Computed values

the gas-phase abstraction Nb(CH3)3Cl2 + SiCl3 → Nb(CH3)3Cl + SiCl4 by ωB97X-D3(BJ) => Hirshfeld charge on the Nb in the first product 0.73 e, Si-Cl distance (new bond in the second product) 2.02 Å, Si-Cl Mayer bond order (new bond in the second product) 1.25, Hirshfeld charge on the Si in the second product 0.34 e